| formula | case | theory | remark | (+3/+1) charge transition level above the VBM of amorphous InGaZnO$_{4}$ [eV] | separation between the amorphous InGaZnO$_{4}$ conduction-band edge and the +3/+1 trap level, E$_{C}$ − E$_{t}$ [eV] | (+3/+1) charge transition level above the VBM of amorphous SiO$_{2}$ [eV] | separation between the amorphous SiO$_{2}$ conduction-band edge and the +3/+1 trap level, E$_{C}$ − E$_{t}$ [eV] |
|---|---|---|---|---|---|---|---|
| interstitial In near the interface of amorphous SiO$_{2}$ on amorphous InGaZnO$_{4}$ (model 2) | 3.7 Å into the amorphous SiO2 from interface 2, bonded to 4 O at charge +3, bonded to 1 O at charge +1 | HSE06 | one site in one model; includes a wider rearrangement of the stack; not converged with the cell's size; an unsure charge correction; this method missed its lab check | 2.62 | 0.00 | 3.55 | 3.92 |